First-principles data

| Formula | Symmetry | Functional | Result |
|---|---|---|---|
| Br2 O1 Sr2 | No. 72 | r2SCAN+rVV10 | dNN(Sr–O) 2.35 Å; dNN(Sr–Br) 3.12 Å |
| Cu1 Mg4 O5 | No. 12 | r2SCAN shifted to the HSE06 gap | refractive index extrapolated to infinite wavelength 1.85; high-frequency dielectric constant 3.43; real refractive index (589 nm) 1.91; static electronic birefringence 0.330; Δn at 589 nm 0.433; νd 17 |